a-Al2O3 (7.2 OH/nm²), C atom (bonded to H, 2 C and Ru; one of 5 alike) of intact adsorbed RuCpEt(CO)2, adsorption density 0.90 nm⁻² by r²SCAN ΔSCF on r²SCAN+rVV10 geometries (remark: not checked against measurements; one small patch, and a learned potential made the glass; the surface is metastable, as it has a lower form) -> core-level C 1s binding-energy shift (relative to C bonded to H, 2 C and Ru in gaseous RuCpEt(CO)2) -0.50 eV, initial-state part of the C 1s shift (relative to C bonded to H, 2 C and Ru in gaseous RuCpEt(CO)2) 0.23 eV, final-state (screening) part of the C 1s shift (relative to C bonded to H, 2 C and Ru in gaseous RuCpEt(CO)2) -0.73 eV
hydroxylated MgO(111) surface with 13.1 bridging OH groups per nm², O atom (in ClMoO2; bonded to Mo; accepting an H bond from O; one of 2 alike) of the adsorbed product of the step O-H* + MoO2Cl2 → O-MoO2Cl* + HCl, adsorption density 1.09 nm⁻² by r²SCAN ΔSCF on r²SCAN+rVV10 geometries (remark: not checked against measurements; the product may have lower forms; less sure, as electrons probably drifted into a level that the hole pulls down) -> O 1s binding energy shift relative to O bonded to Mo in gas-phase MoO2Cl2 -5.10 eV, O 1s final-state shift (screening part only) vs. Mo-bonded O in MoO2Cl2(g) -1.15 eV
gaseous SnF2 in the saturated vapor over solid Sn2F4, molecules joined by long bonds, space group C2/c, 4 formula units per primitive cell by r²SCAN+rVV10//rev-vdW-DF2 (remark: the same calculation in rev-vdW-DF2 missed its lab check on differences between like compounds; melting and decomposition are ignored) -> amount fraction at the temperature at which the equilibrium vapour pressure is 1 Torr 0.37
the gas-phase dissociation AlMe2(tBu) → AlMe(tBu) + CH3 by r²SCAN-D4//ωB97X-D3(BJ) (remark: not checked against measurements) -> BDE(0 K) 3.23 eV
conversion of the SiIOC(CH3)(CHC(CH3)(O)) adsorbate to acetylacetonate and SiI adspecies at the Si-terminated (011) face of IrSi (Miller indices for a unit cell with b < a < c), acac: acetylacetonate by harmonic transition-state theory on rev-vdW-DF2 (remark: this method missed its lab check on barriers; an adsorbate has partly split; a much lower path may exist) -> lg(k_rev/s⁻¹) at 300 °C, site-normalised, unit coverages 9.8
SiCl3N(C(CH3)(NCH3))(CH3) on the CoSi(100) surface terminated by both Co and Si by RPBE//rev-vdW-DF2 (remark: the same calculation in rev-vdW-DF2 missed its lab check; a lower, chelated state may have been missed) -> adsorption energy (negative values indicate binding) 0.61 eV, ΔE_f (references: CH4(g), NH3(g), SiH4(g), HCl(g), H2(g)) 3.55 eV
gas-phase dissociation MoCpCl(CO)3 → MoCl(CO)3 + Cp by PBE0-D3(BJ)//ωB97X-D3(BJ) (remark: not checked against measurements) -> BDE(0 K) 3.30 eV
amorphous oxide with a metal composition of In:Ga:Zn = 2:2:1, O atom (neighbours Ga at 1.88 Å (which has 5 O), In at 2.09 Å (5 O), In at 2.23 Å (6 O)), defect-free, melt-quenched sample 1, broadened by 1 eV, energy scale aligned to the experimental peak of ZnO by r²SCAN with a full core hole (remark: such values missed their lab check; a learned potential made the glass) -> O K-edge onset energy (σ = 0.25 Mb) 531.62 eV, absorption-weighted mean photon energy ⟨E⟩ at the O K edge from 528 to 548 eV 538.48 eV, O K-edge XAS peak position (1st of 2 peaks) 534.2 eV, O K-edge XAS peak position (peak 2 of 2) 536.2 eV
α-germanium telluride (R3m, rhombohedral), interstitial O (O_i) by r²SCAN+rVV10 with HSE06 band edges (remark: a further charge may be stable; a lower state may be missing; this method missed its lab check) -> highest stable defect charge state 0.00 e, minimum stable charge state -2 e
intermetallic MgNi2Sn (Fm-3m, cubic) by DFT-r2SCAN (remark: not checked against measurements) -> spin-summed Fermi surface area 37.2 Å⁻², average Fermi velocity 7.16 ×10⁵ m/s, Fermi-level DOS per atom 0.472 states/(eV atom)
Ba-doped polar orthorhombic HfO2 (Pca2₁) with Ba on 3.12% of cation sites and charge-compensating vacancies on 1.56% of O sites, (001) thin film, in-plane biaxial strain -1%, one Hf31BaO63 quasirandom supercell, homogeneous ferroelectric switching along the Pbcm path in which O²⁻ penetrates the cation planes by r²SCAN+rVV10 (remark: not checked against measurements) -> activation barrier for ferroelectric switching 152.9 meV per formula unit, energy offset of the reversed-polarization state from the starting state, without dopant migration -0.1 meV per formula unit, ½ΔP on switching, c-axis component 63.9 μC/cm2
a Ge dangling bond (backed by three Si) near the interface of SiO2 on relaxed Si0.75Ge0.25(001), 0.6 Å into the Si0.75Ge0.25 from interface 2 by DFT-HSE06 (remark: one site in one model) -> integrated spin density in charge state -1 0.00 Bohr magnetons, closest-neighbor bond length of the Ge atom, to Si, charge state -1 2.462 Å, partial charge of the germanium atom from intrinsic atomic orbitals, charge state -1 -0.33 e